Computed values

zinc-blende GaP [F-43m], interstitial H next to interstitial H, charge 0, atom: Ga with 4 P at 2.35 to 2.40 Å, 2.2 Å from the defect / r²SCAN / ground-state partial charge on gallium from Bader analysis: 0.81 e / shift in the QTAIM atomic charge of Ga from its value in the defect-free crystal: 0.01 e
wurtzite gallium nitride, In substitutional on Ga paired with interstitial Ga (In_Ga–Gaᵢ), charge +1, atom: Ga with 3 N at 1.90 to 2.13 Å and 5 Ga at 2.24 to 2.64 Å, part of the defect / r²SCAN / ground-state partial charge on gallium from Bader analysis: 0.81 e / shift in the QTAIM atomic charge of Ga from its value in the defect-free crystal: -0.80 e
rock-salt magnesium oxide, Ga substitutional on Mg paired with a missing O atom (Ga_Mg–v_O), charge -1, atom: Ga with 5 O at 2.31 to 2.49 Å and 8 Mg at 2.86 to 2.98 Å, part of the defect / r²SCAN (remark: leaves out electrons in basins with no nucleus) / ground-state partial charge on gallium from Bader analysis: 0.13 e
β-phase Ga₂O₃ (010) facet with a hydroxyl layer of 5.8 terminally bound and 5.8 bridge-bonded OH per nm², surface Ga atom (bonded to 5 O, and to O of the adsorbate; 1.8 Å below the adsorbate-free surface's top heavy atom) beside intact adsorbed MeOH, coverage 0.73 per nm² / r²SCAN on r²SCAN+rVV10 geometries / Bader effective charge of gallium in the ground state: 2.01 e / net Bader charge of the core-ionized gallium atom, core-hole charge included: 2.42 e
zinc-blende GaAs [F-43m], N on As's site next to Se on As's site, charge +1, atom: Ga with 1 N at 2.03 Å, 2 As at 2.48 Å and 1 Se at 2.65 Å, 2.0 Å from the defect / r²SCAN / ground-state partial charge on gallium from Bader analysis: 0.92 e / shift in the QTAIM atomic charge of Ga from its value in the defect-free crystal: 0.25 e
rutile GeO2 [P42/mnm], Ga on Ge's site next to Si on Ge's site, charge -1, atom: Ga with 6 O at 1.95 Å, part of the defect / r²SCAN / ground-state partial charge on gallium from Bader analysis: 2.04 e
IrO2 [P42/mnm], Ga migration by the interstitial mechanism / r²SCAN / Q_Bader(Ga), lowest-energy state: 1.85 e / magnetic moment of Ga in the lowest-energy state: 0 Bohr magnetons / relaxation volume Ω_rel of the lowest-energy state: 14.3 Å³ / d_min(Ga-O) in the lowest-energy configuration: 1.88 Å
monoclinic ZrO2 [P21/c], Ga on Zr's site next to La on Zr's site, charge -2, atom: Ga with 6 O at 1.89 to 2.18 Å, part of the defect / r²SCAN / ground-state partial charge on gallium from Bader analysis: 1.99 e
cobalt disilicide [Fm-3m, no. 225], brittle cleavage along a (111) sheet of Ga solutes occupying Si lattice sites, fluorite-type structure, 2.05 Ga per nm² or 1 per 4 primitive cells of the plane, neutral cell, cut between atomic planes 1.53 Å apart, with Si outermost on both sides, with Ga on the relaxed surface after cleaving / r²SCAN / q_Bader(Ga): 0.35 e / nearest Ga–Co separation: 2.367 Å / height h_Ga above the highest host surface atom: 0.21 Å
amorphous InGaZnO₄ with a surface OH density of 6.9 nm⁻², surface Ga atom (bonded to 4 O, and to F of the adsorbate; 1.1 Å below the adsorbate-free surface's top heavy atom) beside the adsorbed product of the step O-H* + O-MoF5* → (O)2MoF4* + HF (earlier: MoF6 binds at O-H and loses F as HF), coverage 0.86 per nm² / r²SCAN on r²SCAN+rVV10 geometries (remark: one small patch, and a learned potential made the glass; the surface is metastable, as it has a lower form; the product may have lower forms) / Bader effective charge of gallium in the ground state: 1.96 e / net Bader charge of the core-ionized gallium atom, core-hole charge included: 2.37 e
bare In0.5Ga0.5As(110), surface Ga atom (bonded to 3 As, and to As of the adsorbate; 0.6 Å below the adsorbate-free surface's top heavy atom) beside intact adsorbed AsH3, coverage 0.69 per nm² / r²SCAN on r²SCAN+rVV10 geometries (remark: the alloy is an ordered stand-in) / Bader effective charge of gallium in the ground state: 0.68 e / net Bader charge of the core-ionized gallium atom, core-hole charge included: 0.59 e